DFT results

DFT-HSE06 run on A-La2O3, Y-vacancy pair (YLa–VO), charge +1, spin 1/2, on the O site with 6 La at a mean 2.73 Å, about Cs symmetry, nucleus: La with 7 O at 2.35 to 2.78 Å, 6.14 Å from the atom with the most spin, mean of 2 alike (remark: the isotropic part lacks core polarization) finished: ¹³⁹La A-tensor principal component (smallest in magnitude) = 11.7 MHz, ¹³⁹La A-tensor principal component (intermediate in magnitude) = 11.8 MHz, largest-magnitude principal value of the HFC tensor A(¹³⁹La) = 12.4 MHz